Computed values

Y₆AuSe₅ (C2/m) by DFT-PBEsol => volume 23.4 Å³/atom
CeCoSb₂ (P4/nmm) by SevenNet-0 (machine-learned potential) => volume 22.9 Å³/atom
Ti₆Ir₅ (Cmmm) by PET-OMat-S (machine-learned potential) => volume 16.0 Å³/atom
La₅NO₂SeS₃ (Cm) by SevenNet-0 (machine-learned potential) => volume 22.7 Å³/atom